First-principles data

P42/nmc tetragonal HfO2, Y on 6.25% of cation sites, compensating O vacancies on 1.56% of O sites, epitaxially strained to the (111) plane of the polar phase at 0% biaxial strain, in its own lowest-energy orientation, single Hf30Y2O63 SQS by DFT-LDA (remark: not checked against measurements) => shortest edge of the pseudocubic cell 5.026 Å, middle edge of the pseudocubic cell 5.036 Å, longest edge of the pseudocubic cell 5.096 Å
the reaction CH2N* → CH2* + N* on W(110) by optB88-vdW//rev-vdW-DF2 (remark: not checked against measurements) => reaction energy (each species adsorbed separately) -0.69 eV